DFT-PBEsol predicts that TiSnSi2O8 [Immm] has a ρ_calc of 5.089 g/cc, a mean NN distance of 1.833 Å, an a of 5.723 Å, a b-axis length of 6.280 Å, a c-axis lattice parameter of 6.369 Å and an average distance from the Ti site to its 6 nearest neighbors of 1.953 Å.
DFT-PBE predicts that HfZrO4 [I41/a] (+1.5% uniaxial strain along [001], other dimensions held) has an energy relative to the unstrained structure of 1.812 meV atom⁻¹ and a stress along the uniaxial loading direction (positive for tension) of 3.627 GPa.